At the LDA (VWN) level, SrCd5P4 in P-3m1 shows a density of states within about 0.2 eV of the Fermi level of 0.129 states/eV per atom.

At the HSE12s level, TiRh2Al5 in Cm, no. 8 shows a density of states within about 0.2 eV of the Fermi level of 0.374 states/eV per atom.

At the r2SCAN meta-GGA level, Zr4MoCo in I422 (on the lattice of Zr4FeCo) shows a density of states within about 0.2 eV of the Fermi level of 1.130 states/eV per atom.

According to r2SCAN meta-GGA, NbMoS4 in R3m, no. 160 has a density of states within about 0.2 eV of the Fermi level of 0.440 states/eV per atom.

According to r2SCAN meta-GGA, SnGeS3 in P-31m, no. 162 has a density of states within about 0.2 eV of the Fermi level of 0.431 states/eV per atom.

According to MS1, Fe2Si in P-3m1, no. 164 (-1% biaxial strain in the (0001) plane) (remark: doubtful) has a density of states within about 0.2 eV of the Fermi level of 0.252 states/eV per atom, a spin polarisation near the Fermi level of 97.43 % and a largest spin moment on one atom of 2.669 μB.

At the HSE06 hybrid DFT level, Ca2Ni3CuSnSi in P3m1, no. 156 shows a density of states within about 0.2 eV of the Fermi level of 0.405 states/eV per atom.

According to HISS, Hf5Ru3 in P4/mmm, no. 123 has a density of states within about 0.2 eV of the Fermi level of 0.481 states/eV per atom, a shear modulus (Hill average) of 106.7 GPa, a Young's modulus (Hill average) of 267.0 GPa, an elastic constant C11 of 377.8 GPa, an elastic constant C12 of 75.11 GPa and an elastic constant C13 of 100.8 GPa.

At the SCAN level, Mo4AlGeC2 in P-6m2, no. 187 (on the lattice of Nb4AlGeC2) shows a density of states within about 0.2 eV of the Fermi level of 0.572 states/eV per atom.

According to DFT-LDA, Y2AuPt3 in P4mm (remark: doubtful) has a density of states within about 0.2 eV of the Fermi level of 0.430 states/eV per atom.

According to HSE06+D3(BJ), NbSnS2Se2 in C2/m, no. 12 (+4.5% shear strain between [010] and [001]) has a density of states within about 0.2 eV of the Fermi level of 0.320 states/eV per atom, an energy relative to the unstrained cell of 6.269 meV/atom and a shear stress of 2.045 GPa.

According to DFT (PBEsol), GeSi8C in R3m, no. 160 (remark: doubtful) has a density of states within about 0.2 eV of the Fermi level of 0.092 states/eV per atom.